At the optB88-vdW//rev-vdW-DF2 level, the reaction MoHI3* + H* → MoI3* + H2* on Mo(110) (remark: this method puts whole depositions too far uphill; a bond is so stretched that an adsorbate may be little more than its pieces) shows an energy change of the surface reaction, each species adsorbed on its own of 0.88 eV.
According to HSE06-D3(BJ)//r2SCAN+rVV10, the reaction CH3* + H* → CH4(g) (recombinative desorption) at two neighbouring top atoms (Ga-CH3 and Ga-H) on otherwise H-covered GaN(0001), strained by −1.5% in its plane (H on three top atoms in four, 1.02 nm² cell) (remark: not checked against measurements) has a reaction energy ΔEr to the isolated products of 2.29 eV, an E_rxn, adsorbed final state, no desorption of 2.15 eV and a ΔE_des of the gaseous product of 0.13 eV.
According to RPBE//rev-vdW-DF2, the reaction Ru(C2H5)Cp(CO)2* + O* → Ru(cyclo[CCHCHCHCH])(C2H5)(CO)2* + OH* on Ru(10-11) (remark: this method puts whole depositions too far uphill; a ligand is bound by another atom than usual; a pose with a barely broken bond is lower) has an energy change of the surface reaction, each species adsorbed on its own of -0.49 eV.
At the r2SCAN+rVV10//rev-vdW-DF2 level, the decomposition SiCl₃F* → SiCl₂F* + Cl* over MnP-structured RhSi (011), Si termination, axes b < a < c (remark: not checked against measurements) shows an energy change of the surface reaction, each species adsorbed on its own of -1.38 eV.
According to rev-vdW-DF2//r2SCAN+rVV10, the reaction 2 Bi (top layer) → Bi2(g) + a dimer vacancy (desorption of a group V dimer) at the two atoms of one dimer (bare Bi and bare Bi) on clean Ge(001)-(2×1) with its surface layer replaced by Bi (2.56 nm² cell) (remark: not checked against measurements; for the first to leave a perfect terrace; its electronic state is in doubt) has a reaction energy ΔEr to the isolated products of 3.47 eV.
According to r2SCAN+rVV10, the reaction [C6H6N]* + TiCl4 → Cl* + [C6H6N]TiCl3 at a full inhibitor layer of aniline (bound by aniline + OH* → C6H6N* + H2O; 2.7 per nm²), less one molecule per cell, on OH-terminated amorphous TiO₂ (4.1 OH nm⁻²) (1.46 nm² cell) (remark: not checked against measurements; one patch of a glass that a learned potential made) has an E(separated products) − E(separated reactants) of 0.02 eV.
At the ωB97M-V//r2SCAN+rVV10 level, the reaction O-H* + HfCp(NMe2)3 → O-Hf(C5H5)(NMe2)2* + HNMe2 (HfCp(NMe2)3 = (cyclopentadienyl)tris(dimethylamido)hafnium) at a full inhibitor layer of butylamine (bound by BuNH2 + OH* → C4H10N* + H2O; 4.2 per nm²), less one molecule per cell, on amorphous HfO2 with 6.7 OH per nm² (1.19 nm² cell) (remark: not checked against measurements; a surface atom is drawn up, over an unknown barrier; one patch of a glass that a learned potential made; the separated products may be too high) shows an E(separated products) − E(separated reactants) of 0.09 eV.
According to rev-vdW-DF2, the SiI₃CH₃* → CH₃* + SiI₃* step on the Si-terminated PtSi(011) surface, indexed with b < a < c (remark: not checked against measurements; a pose with a barely broken bond is lower) has an energy change of the surface reaction, each species adsorbed on its own of -1.42 eV.
At the RPBE//rev-vdW-DF2 level, the surface reaction CHNH₂_ads → CHNH_ads + H_ads on single-crystal Pt(111) (remark: not checked against measurements) shows an energy change of the surface reaction, each species adsorbed on its own of 0.15 eV.
At the HSE06-D3(BJ)//r2SCAN+rVV10 level, the reaction O-HfCl3* + OH → O-HfCl2(OH)* + Cl (ligand's substitution by a radical; following O-H* + HfCl4 → O-HfCl3* + HCl; the grafted Hf is bonded to one O and one OH of the surface) on hydroxylated α-cristobalite SiO₂(101) with 4.9 single silanols per nm² (1.63 nm² cell) (remark: not checked against measurements) shows an E(separated products) − E(separated reactants) of -0.42 eV, an energy of reaction from isolated reactants to adsorbed products, before any product desorbs of -0.71 eV and a ΔE_des of the gaseous product of 0.29 eV.
At the optB88-vdW//rev-vdW-DF2 level, the reaction Mo(NH3)Cl4* → Mo(NH3)Cl3* + Cl* on Mo/N-terminated β-Mo2N(001) (remark: this method puts whole depositions too far uphill) shows an energy change of the surface reaction, each species adsorbed on its own of -0.12 eV.
According to optB88-vdW//rev-vdW-DF2, Ti(NH)F* → Ti(NH)* + F* on N/Ti-terminated TiN(100) (remark: this method puts whole depositions too far uphill) has an energy change of the surface reaction, each species adsorbed on its own of 1.42 eV.
According to r2SCAN+rVV10//rev-vdW-DF2, B–H bond scission of BH* to B* + H* over W(110) (remark: not checked against measurements) has an energy change of the surface reaction, each species adsorbed on its own of -0.14 eV.
At the rev-vdW-DF2 level, the elementary step SiCl₃N(CH₃)₂* + * → N(CH₃)₂* + SiCl₃* on Si-terminated CoSi₂(111) (remark: not checked against measurements) shows an energy change of the surface reaction, each species adsorbed on its own of -0.81 eV.
According to ωB97M-V//r2SCAN+rVV10, the reaction [C3H7O]* + MoO2Cl2 → Cl* + [C3H7O]MoO2Cl at a full inhibitor layer of isopropanol (bound by iPrOH + OH* → C3H7O* + H2O; 3.6 per nm²) on OH-terminated amorphous Al₂O₃ (7.2 OH nm⁻²) (1.11 nm² cell) (remark: not checked against measurements; one patch of a glass that a learned potential made; the slab has a lower form) has an E(separated products) − E(separated reactants) of 0.24 eV.
At the HSE06-D3(BJ)//r2SCAN+rVV10 with a ωB97M-V cluster correction level, the etch step H(g) → H (on its neighbour Ge), with the surface's Ge-Ge parted (the first reaction of H• near the Ge-Ge back bond of (*Ge)2GeH2; once the site has reacted with 1 H2) on (100)-(2×1) Si₀.₅Ge₀.₅ with one H on each dimer atom (1.22 nm² cell) (remark: not checked against measurements; one random arrangement of the alloy) shows a reaction energy referenced to the separated reactants of -0.86 eV.